Computed values

cubic SrVO3 in Pm-3m by r²SCAN+rVV10 -> bulk elastic modulus 203 GPa
Ca3TeSe2 in Pmmn by r²SCAN+rVV10 -> bulk elastic modulus 49 GPa
CaAu3Cd2 intermetallic in P6_3/mmc, hexagonal by DFT (r2SCAN) -> bulk elastic modulus 77 GPa
Ba2IrO3 (barium iridium oxide) in Immm, orthorhombic by DFT (r2SCAN) -> bulk elastic modulus 109 GPa